Simulation summary

oxygen vacancy near the GeO₂/Ge(001) interface, 2.1 Å into the amorphous GeO2 from interface 1, total charge 0, reaction: Ge-Ge + H2O → Ge-OH + H-Ge by DFT-r2SCAN (remark: one path at one site in one model; r2SCAN's zero-point terms may not suit the hybrids; not checked against measurements) => energy of the transition state relative to the neutral site alone and H2O in the gas 1.53 eV
intermetallic ScAl in Pm3̄m, unsupported nanowire of diameter 1.52 nm with its axis along [100], made, 32 atoms per unit cell, composition Al₁₆Sc₁₆ by PBEsol on rescaled r2SCAN geometries => largest atomic magnetic moment 0.13 μB, lowest atomic magnetic moment (negative if opposed to the largest) 0.00 μB, net sum of the atomic magnetic moments (per 32-atom cell) 0.54 μB
MgZnSe2 in P-4m2, interstitial Ti, an ordered alloy by r2SCAN+rVV10 (remark: the spin is unsure; a lower state may be missing) => unpaired electrons (charge +4) 0.0, unpaired electrons (charge +3) 1, unpaired electrons (charge +2) 2, unpaired electrons (charge +1) 3, local moment on the Ti atom (charge +3, in its PAW sphere) 0.88 μB, local moment on the Ti atom (charge +2, in its PAW sphere) 1.57 μB
H₂O* decomposition to OH* and H* on the (111) face of rhodium carrying 1.9 acetylacetonate groups per square nanometer, 1.57 nm² cell, acac: acetylacetonate by RPBE//rev-vdW-DF2 (remark: not checked against measurements) => reaction energy (each species adsorbed separately) 0.32 eV
amorphous SiO₂ with 4.1×10¹⁴ F atoms/cm², etch step (*O)SiF3 + H(g) → *OH + SiF3(g) (H• breaking the last Si-O back bond, from the O side; once the site has reacted with 2 HF), site with one Si atom initially bonded to three F (1.56, 1.57, 1.57 Å) and one O (1.60 Å), 1.45 nm² surface cell by RPBE//r2SCAN+rVV10 (remark: not checked against measurements; one patch of a glass that a learned potential made; one site of one small amorphous model; the surface is metastable, as it has a lower form) => adsorption energy before reaction (negative if bound) 0.07 eV, reaction energy (from the separated reactants to the separated products) -0.01 eV
Cd-doped GaSb (F-43m, 6.25% of Ga sites substituted, 1.1×10²¹ cm⁻³), non-SOC calculation, ordered array of charge-neutral dopants, undoped r2SCAN+rVV10 cell parameters by HSE06 on r2SCAN geometries (remark: not checked against measurements) => shift of the valence band edge on doping (aligned at the host's cores) 0.149 eV, spectral weight kept by the valence band edge 96 %, share of the valence band edge on Cd 2.5 %, shift of the conduction band edge on doping (aligned at the host's cores) 0.109 eV, spectral weight kept by the conduction band edge 89 %, share of the conduction band edge on Cd 0.7 %
MgO (magnesium oxide), Na_Mg-Ti_Mg pair, charge 0, spin 1/2, about Cs symmetry, nucleus: Ti with 6 O at 1.98 to 2.12 Å, part of the defect and with the most spin by PBEsol on HSE06 geometries => net spin on the atom (in its Voronoi cell) 0.853 electrons
bare (111) face of Cu, one impact of a neutral 25 eV F atom, incidence along the surface normal, impact parameters of 0.71 Å and 1.90 Å with respect to two first-layer Cu atoms, surface temperature 0 K, depth counted downward from the top host atom by r2SCAN molecular dynamics (remark: one trajectory, not a mean) => kinetic energy of the slab (at 123.2 fs) 4.72 eV, kinetic energy of the slab (at 499.8 fs) 4.13 eV
ordered Hf₀.₅Zr₀.₅O₂ in Pc, V_O-V_Zr pair, 2Hf+1Zr-coordinated O site (mean 2.11 Å), net spin polarization 0 μB in the +2 charge state and 1 μB in the +1 charge state, +2 state taken in its metastable configuration by DFT-HSE06 (remark: a lower electronic state was found; one charge would lose its carrier to a band; the host also self-traps holes; such energies were too low in their lab check) => vertical photoionization energy (hole release from charge +2) 1.68 eV
intermetallic RuAl in Pm3̄m, vacancy-mediated migration of hafnium, substituting for Al, as a complex with a vacant Al site by optB86b-vdW on r2SCAN geometries (remark: not checked against measurements; a structure wasn't relaxed in its final electronic state; activation energies built on it missed their lab check) => migration barrier (in all three dimensions) 3.29 eV, top of the highest hop in which the guest moves (above the lowest guest-vacancy pair) 3.29 eV
gaseous MoOF, name: fluorooxomolybdenum by G0W0@ωB97X-D3(BJ)//ωB97X-D3(BJ) (remark: not checked against measurements) => binding energy of occupied level 1 (counted from the highest, with levels of like energy grouped) 8.6 eV, binding energy of occupied level 2 (counted from the highest, with levels of like energy grouped) 10.3 eV, binding energy of occupied level 3 (counted from the highest, with levels of like energy grouped) 12.8 eV, binding energy of occupied level 4 (counted from the highest, with levels of like energy grouped) 13.3 eV, binding energy of occupied level 5 (counted from the highest, with levels of like energy grouped) 13.5 eV, binding energy of occupied level 6 (counted from the highest, with levels of like energy grouped) 15.0 eV
AlN (aluminum nitride), Nᵢ-Nᵢ pair, charge +1, spin 1/2, about C1 symmetry, nucleus: N with 2 N at 1.34 to 1.39 Å and 1 Al at 1.78 Å, part of the defect, 1.34 Å from the atom with the most spin by DD-PBE0 on HSE06 geometries => isotropic ¹⁴N hyperfine coupling a 20.0 MHz, axial ¹⁴N hyperfine coupling b (A∥ = a + 2b) 19.7 MHz, quadrupole coupling eQVzz/h of ¹⁴N 4.68 MHz, net spin on the atom (in its Voronoi cell) 0.320 electrons